DFT results

crystal; symmetry; method; result
TmSI; Pmmn; r²SCAN+rVV10; "electron mass within layers 0.63 m_e; electron density of states mass 1.1 m_e; effective density of conduction states at 300 K 2.7e+19 per cm³; distance to the next conduction band 0.23 eV; hole mass 0.77 m_e; hole mass within layers 0.73 m_e"
VCrI₄; No. 2; r²SCAN+U+rVV10; "electron mass within layers 22 m_e; electron density of states mass 12 m_e; effective density of conduction states at 300 K 1e+21 per cm³; distance to the next conduction band of its spin 0.00 eV; hole mass 2.4 m_e; hole mass within layers 1.7 m_e"
SnCaS₂; No. 11; r²SCAN+rVV10; "electron mass within layers 0.17 m_e; electron density of states mass 0.25 m_e; effective density of conduction states at 300 K 3e+18 per cm³; distance to the next conduction band 0.70 eV; hole mass 0.17 m_e; hole mass within layers 0.12 m_e"
Ag₂NaICl₈; No. 10; r²SCAN+rVV10; "electron mass within layers 7.5 m_e; electron density of states mass 11 m_e; effective density of conduction states at 300 K 9e+20 per cm³; distance to the next conduction band of its spin 0.03 eV; hole mass 3.6 m_e; hole mass within layers 3.4 m_e"
C₅H₇N₂O₃PZn; No. 14; r²SCAN+rVV10; "electron mass within layers 3.1 m_e; electron density of states mass 5.0 m_e; effective density of conduction states at 300 K 2.8e+20 per cm³; distance to the next conduction band 0.03 eV; hole mass 5.2 m_e; hole mass within layers 6.1 m_e"
Bi2AlS4I; C2/m; r²SCAN+rVV10; "electron mass within layers 0.39 m_e; electron density of states mass 1.4 m_e; effective density of conduction states at 300 K 4.2e+19 per cm³; distance to the next conduction band 0.26 eV; hole mass 1.2 m_e; hole mass within layers 0.80 m_e"
SnCdSCl₂; No. 63; r²SCAN+rVV10; "electron mass within layers 0.55 m_e; electron density of states mass 1.0 m_e; effective density of conduction states at 300 K 2.7e+19 per cm³; distance to the next conduction band 0.25 eV; hole mass 2.3 m_e; hole mass within layers 2.5 m_e"
C₅H₇ClNO₄PZn; No. 14; r²SCAN+rVV10; "electron mass within layers 21 m_e; electron density of states mass 15 m_e; effective density of conduction states at 300 K 1.5e+21 per cm³; distance to the next conduction band 0.00 eV; hole mass 9.2 m_e; hole mass within layers 11 m_e"
CrYBr₆; No. 5; r²SCAN+U+rVV10; "electron mass within layers 4.7 m_e; electron density of states mass 3.2 m_e; effective density of conduction states at 300 K 1.4e+20 per cm³; distance to the next conduction band of its spin 0.07 eV; distance to the conduction bottom of the other spin 1.41 eV; hole mass 2.6 m_e"
C10H14CuIS2; C2/m; r²SCAN+rVV10; "electron mass within layers 2.4 m_e; electron density of states mass 3.6 m_e; effective density of conduction states at 300 K 1.7e+20 per cm³; distance to the next conduction band 0.00 eV; hole mass 21 m_e; hole mass within layers 18 m_e"
MnGe₂Br₆; No. 12; r²SCAN+U+rVV10; "electron mass within layers 0.36 m_e; electron density of states mass 0.63 m_e; effective density of conduction states at 300 K 1.2e+19 per cm³; distance to the next conduction band of its spin 0.04 eV; hole mass 1.3 m_e; hole mass within layers 1.2 m_e"
V₃SIBr₆; No. 8; r²SCAN+U+rVV10; "electron mass within layers 3.0 m_e; electron density of states mass 3.3 m_e; effective density of conduction states at 300 K 1.5e+20 per cm³; distance to the next conduction band of its spin 0.10 eV; distance to the conduction bottom of the other spin 1.13 eV; hole mass 4.4 m_e"